{"compound": "amorphous phase of In-Ga-Zn-O with 1:3:6 cation stoichiometry", "system": "O atom (bonded to 1 Ga and 2 Zn at 1.80 to 1.99 Å), defect-free, quenched sample 7", "method": "r2SCAN with semicore states", "remark": "such values missed their lab check; a learned potential made the glass", "quadrupole coupling C_Q of ¹⁷O [MHz]": 3.60}
{"compound": "CoSi2", "space_group": "Fm-3m", "system": "randomly placed Ir atoms on Co sites, 12.1 per 100 lattice sites, or 36% of the Co sites", "method": "LDA on PBEsol geometries", "remark": "a cell changed shape, which a film might not allow", "density of states at the Fermi level [states/(eV atom)]": 0.32}
{"compound": "dissociation of adsorbed SiH3CH3 into adsorbed SiH2CH3 and H on the Si-terminated C54-TiSi2(111) surface precovered with 1.7 C6H6/nm²", "system": "1.82 nm² cell", "method": "harmonic transition-state theory on r2SCAN+rVV10//rev-vdW-DF2", "remark": "the same calculation in rev-vdW-DF2 missed its lab check on clean surfaces' barriers; an adsorbed state may be short-lived", "log10 of the forward rate constant in s⁻¹ (200 °C)": 11.5, "log10 of the forward rate constant in s⁻¹ (300 °C)": 11.6, "log10 of the forward rate constant in s⁻¹ (400 °C)": 11.7}
{"compound": "P21/c HfO2 with 12.5% of the cations replaced by La and 6.25% by Mo", "system": "stress-free, one quasi-random Hf26La4Mo2O64 cell", "method": "HSE06", "remark": "the monoclinic phase is strongly distorted", "mean static permittivity (at fixed strain)": 25.1, "lowest principal static permittivity (at fixed strain)": 17.9, "middle principal static permittivity (at fixed strain)": 27.3, "highest principal static permittivity (at fixed strain)": 30.1}
{"compound": "amorphous In-Ga oxide (In:Ga = 2:1)", "system": "nearest metal to an H on metal at interstitial H (charge -1)", "method": "r2SCAN ΔSCF", "remark": "not checked against measurements; a learned potential made the glass; without the cell's charged background, about 0.2 eV higher per unit of positive charge; some sites include a lasting rearrangement of the glass; most sites probably have a lower form", "core-level In 3d binding-energy shift (relative to its element's mean in the defect-free film, mean over 21 sites where that is In) [eV]": -0.15, "core-level In 3d binding-energy shift (relative to its element's mean in the defect-free film, lowest of 21 sites where that is In) [eV]": -0.68, "core-level In 3d binding-energy shift (relative to its element's mean in the defect-free film, highest of 21 sites where that is In) [eV]": 0.46, "core-level In 3d binding-energy shift (relative to its element's mean in the defect-free film, mean over the 4 sites where it's bonded to 4 O and 1 H) [eV]": -0.08, "core-level In 3d binding-energy shift (relative to its element's mean in the defect-free film, mean over the 14 sites where it's bonded to 5 O and 1 H) [eV]": -0.20, "core-level In 3d binding-energy shift (relative to its element's mean in the defect-free film, mean over the 3 sites where it's bonded to 6 O and 1 H) [eV]": 0.01}
{"compound": "orthorhombic (Pca2_1) Hf0.5Zr0.5O2(001) ferroelectric capacitor with Nb(110) electrodes at zero bias", "system": "8 cation planes thick, ordered alloy, bcc Nb strained to fit the film, abrupt single-domain model, polarization counted from cubic fluorite", "method": "LDA on r2SCAN+rVV10 geometries", "remark": "the same calculation in r2SCAN+rVV10 missed its lab check; includes any change in the interface's bonding", "change in the electron barrier on polarization switching (pointing away from the electrode minus toward it) [eV]": 0.01}
{"compound": "zinc-blende gallium phosphide", "system": "Ta at the Ga position (Ta_Ga), in its lowest form at each charge", "method": "HSE06", "remark": "the spin is unsure; a charge isn't stable at this strain; not checked against measurements", "change in formation energy at +2% biaxial strain in the (001) plane in the most favourable orientation (charge -1, Fermi level at the valence band top) [meV]": -285}
{"compound": "Ge dangling-bond center with three Ge-O back bonds near the interface of nitrided GeO2 on (001)-oriented Ge", "system": "5.1 Å into the amorphous GeO2 from interface 1, total charge 0, reaction: Ge• + HF → Ge-F + H", "method": "RPBE", "remark": "one path at one site in one model; the released atom ends up bonded, not free; not checked against measurements", "energy of the initial state relative to the neutral dangling bond alone and HF in the gas [eV]": 0.07, "energy of the transition state relative to the neutral dangling bond alone and HF in the gas [eV]": 1.76, "energy of the final state relative to the neutral dangling bond alone and HF in the gas [eV]": 0.19}
{"compound": "hydroxylated α-cristobalite SiO2(101) (single silanols, 4.9 OH/nm²)", "system": "band of the O-H stretch of OH bonded to Si (one mode per cell) at the reacting site before the step O-SiMe3* + WF6 → O-WF5* + SiMe3F (earlier: SiMe3(NMe2) binds at O-H and loses NMe2 as HNMe2), 1.6 nm² cell", "method": "r2SCAN+rVV10", "remark": "not checked against measurements", "infrared intensity (per cell, field normal to the surface) [km/mol]": 29}
{"compound": "amorphous Ga-Zn oxide (Ga:Zn = 1:1)", "system": "Ga atom (bonded to 4 O; 3.88 Å from the defect) at an O vacancy (charge 0; the missing O was bonded to 1 Ga and 2 Zn; nearest metals Zn at 1.4 Å, Ga at 1.7 Å, Zn at 1.9 Å, Ga at 3.1 Å and Ga at 3.4 Å)", "method": "r²SCAN", "remark": "not checked against measurements; a learned potential made the glass; with the core hole its sign may differ", "initial-state Ga 1s binding-energy shift (relative to its element's mean in the defect-free film) [eV]": -0.13, "initial-state Ga 1s binding-energy shift (relative to the same atom without the defect) [eV]": -0.20}
{"compound": "clean GaN(10-10)", "system": "intact adsorbed WF6, coverage 1.01 per nm²", "method": "r2SCAN on r2SCAN+rVV10 geometries", "remark": "partly dissociated, with a bond stretched by over 18%", "shift of the vacuum level by the adsorbate (relative to the adsorbate-free surface) [eV]": 0.97}
{"compound": "beta-gallium oxide", "system": "P at the O position (P_O), threefold (two tetrahedral Ga neighbors) O site, charge +1, P relaxed off the site", "method": "r2SCAN + T-matrix", "remark": "not checked against measurements; the defect's scattering is probably a little low; a charged defect's resonance can depend on the cell's size", "lowest resonant phonon-scattering frequency (sharp or broad, from the scattering phase shifts) [THz]": 2.6}